Simulation summary

Q: What does r2SCAN meta-GGA give for CsCo4As4 [Cmmm]?
A: The computed band gap is 0.00 eV.

Task: estimate the r2SCAN meta-GGA result for LiTiNbPd [P4/nmm].
Answer: ρ 6.55 g/cm³, E_compound − E_competing phases 23 meV atom⁻¹ and total DOS at the Fermi energy 0.70 per eV per atom

Task: estimate the r2SCANh result for Zn4ZrMo6N12 [P312].
Answer: computed band gap 1.01 eV

Q: What does r2SCAN meta-GGA give for Cs₂SrO₂ [Pbcn]?
A: The magnetization M is 0.00 μB per atom.

Q: What does r2SCAN+rVV10 give for Cu₂SnBi₆ [R-3m]?
A: The ρ is 9.23 g/cm³, the E_compound − E_competing phases is 103 meV atom⁻¹, the cohesive energy is 2.90 eV/atom and the total DOS at the Fermi energy is 0.412 per eV per atom.

Q: What does r2SCAN meta-GGA give for Ag₂Be₆GaAlO₁₀ [P-3m1]?
A: The bulk modulus B is 199 GPa.

Task: estimate the r2SCAN meta-GGA result for OsIr₂Al₂Ge₅ [I4/mmm].
Answer: heat of formation -0.31 eV/atom

Q: What does r2SCAN+U give for Ba₂FeWO₆ [I4/mmm]?
A: The heat of formation is -2.68 eV/atom.

Task: estimate the DFT-LDA result for Ti₂V₂W₂MoZn [P4mm].
Answer: V/N 14.4 Å³/atom

Task: estimate the r2SCAN+rVV10 result for AlSe [R3m].
Answer: bulk modulus B 31 GPa

Task: estimate the r2SCAN+rVV10 result for magnesium hydride [P-3m1].
Answer: magnetization M 0.00 μB per atom

Task: estimate the HSEsol result for CdAlSiAs₃ [C222₁].
Answer: heat of formation -0.32 eV/atom

Q: What does r2SCANh give for La₂GeP₂O₂ [P-4m2]?
A: The heat of formation is -2.13 eV/atom.

Q: What does r2SCAN+rVV10 give for Cu2ZnI4 [I-42m]?
A: The V/N is 30.3 Å³/atom.

Q: What does HSE06 hybrid DFT give for Cu2CdGeSe2S2 [C2] (temperature: 300)?
A: The κL along c at room temperature (HSE06, phonon BTE) is 4.05 W m⁻¹ K⁻¹.

Task: estimate the Boltzmann equation in PET-MAD, on a structure that the potential relaxed and DFT didn't result for CsRbAgCuO2 [P4/mmm] (temperature: 300).
Answer: coherence fraction κC/κL at room temperature (MLIP, BTE) 22.00 %, Γ_4ph/Γ_total of heat-carrying modes (300 K, BTE, ML potential) 11.0 %, phonon MFP at 50% of cumulative κL at room temperature from the Boltzmann transport equation with an MLIP 8.7 nm, aa component of the lattice thermal conductivity tensor at room temperature (phonon Boltzmann equation, ML interatomic potential) 0.71 W m⁻¹ K⁻¹, MLIP-BTE κl ∥ b at room temperature 0.71 W m⁻¹ K⁻¹ and lattice contribution to the c-axis thermal conductivity at room temperature from Boltzmann transport theory with a machine learning potential (MLP) 0.82 W m⁻¹ K⁻¹